First-principles data

La6LuScO2 [Fm-3m]; rev-vdW-DF2; density of states within about 0.2 eV of the Fermi level: 0.886 states/eV per atom
CaSc2Rh3 [P4/mmm]; PBEsol; density of states within about 0.2 eV of the Fermi level: 0.361 states/eV per atom; shear modulus (Hill average): 49.38 GPa; Young's modulus (Hill average): 129.8 GPa; elastic constant C11: 189.4 GPa; elastic constant C12: 80.66 GPa; elastic constant C13: 81.90 GPa
HfNiBi [F-43m], +3% biaxial strain parallel to (110), zero out-of-plane strain; WC; density of states within about 0.2 eV of the Fermi level: 0.645 states/eV per atom; mean Fermi velocity: 4.422 10⁵ m/s
delta′-dititanium nitride, (001)-plane biaxial strain: +2%; AM05; density of states within about 0.2 eV of the Fermi level: 0.473 states/eV per atom
BaAl2PtAu [I4mm]; optB88-vdW; density of states within about 0.2 eV of the Fermi level: 0.580 states/eV per atom
AuYTe2 [R3m], with the lattice vectors of AgYTe2; HSE06+D3(BJ); density of states within about 0.2 eV of the Fermi level: 0.018 states/eV per atom
Zn3CoN [P4/mmm], +2% uniaxial strain along [001], other dimensions held; r2SCAN; density of states within about 0.2 eV of the Fermi level: 0.284 states/eV per atom; spin polarisation near the Fermi level: -23.56 %; largest spin moment on one atom: 0.965 μB; energy relative to the unstrained cell: 4.825 meV/atom; uniaxial stress, positive in tension: 6.023 GPa
SrMgAg [P4/nmm], on the lattice of SrMgZn; r2SCAN; density of states within about 0.2 eV of the Fermi level: 0.620 states/eV per atom; Drude plasma energy (mean over directions): 5.058 eV; Drude plasma energy (in the basal plane): 5.693 eV; Drude plasma energy (along c): 3.453 eV; resistivity times mean free path, ρλ (mean over directions): 13.73 10⁻¹⁶ Ω m²; resistivity times mean free path, ρλ (in the basal plane): 11.15 10⁻¹⁶ Ω m²
Zn2RhCu [P4mm]; LDA; density of states within about 0.2 eV of the Fermi level: 0.435 states/eV per atom; mean Fermi velocity: 5.182 10⁵ m/s
Ta3Ag [Pm-3n]; rev-vdW-DF2; density of states within about 0.2 eV of the Fermi level: 1.503 states/eV per atom
Ag3HF2 [P-3m1]; r2SCAN; density of states within about 0.2 eV of the Fermi level: 0.071 states/eV per atom
B33 NiTi [Cmcm], (001)-plane biaxial strain: -1.5%; TM; density of states within about 0.2 eV of the Fermi level: 0.673 states/eV per atom; mean Fermi velocity: 2.103 10⁵ m/s
CaCoMnGe2 [I-4m2]; LDA; density of states within about 0.2 eV of the Fermi level: 0.686 states/eV per atom; spin polarisation near the Fermi level: -40.50 %; largest spin moment on one atom: 2.162 μB
Si3C [Pmn21]; HSE06; density of states within about 0.2 eV of the Fermi level: 0.050 states/eV per atom
BaZn2AgGe [I4mm], with the lattice vectors of BaMg2AgGe; BLYP; density of states within about 0.2 eV of the Fermi level: 0.444 states/eV per atom
PtTe [R-3m], (0001)-plane biaxial strain: -0.8%; optB88-vdW; density of states within about 0.2 eV of the Fermi level: 0.523 states/eV per atom; mean Fermi velocity: 7.003 10⁵ m/s; energy relative to the unstrained cell: 1.174 meV/atom; mean in-plane stress, positive in tension: -1.088 GPa
NbTi2Mo5 [I4/mmm]; rev-vdW-DF2; density of states within about 0.2 eV of the Fermi level: 1.011 states/eV per atom
TiWS3Se [P3m1]; GFN1-xTB (tight binding) (remark: doubtful: it relaxed to a cell whose proportions differ from the given one's by over 8%); density of states within about 0.2 eV of the Fermi level: 0.771 states/eV per atom; shear modulus (Hill average): 22.34 GPa; Young's modulus (Hill average): 59.51 GPa; elastic constant C11: 161.9 GPa; elastic constant C12: 41.20 GPa; elastic constant C13: 16.38 GPa
Ta2V3Mn [R-3m], with the lattice vectors of Zr2V3Mn; r2SCAN; density of states within about 0.2 eV of the Fermi level: 0.443 states/eV per atom
ScMn2Si2 [I4/mmm], with the lattice vectors of DyMn2Si2; LDA+U; density of states within about 0.2 eV of the Fermi level: 0.607 states/eV per atom; spin polarisation near the Fermi level: -3.71 %; largest spin moment on one atom: 1.673 μB
Sc2AgGa3 [P3m1]; HSE06; density of states within about 0.2 eV of the Fermi level: 0.207 states/eV per atom
YZrAg2 [Amm2]; HSE06; density of states within about 0.2 eV of the Fermi level: 0.980 states/eV per atom; mean Fermi velocity: 2.330 10⁵ m/s
RuPtP [F-43m]; r2SCAN; density of states within about 0.2 eV of the Fermi level: 0.328 states/eV per atom; mean Fermi velocity: 8.850 10⁵ m/s; Drude plasma energy (mean over directions): 6.971 eV; resistivity times mean free path, ρλ (mean over directions): 9.364 10⁻¹⁶ Ω m²
ZrNb2Si2 [P4/mbm]; WC; density of states within about 0.2 eV of the Fermi level: 0.274 states/eV per atom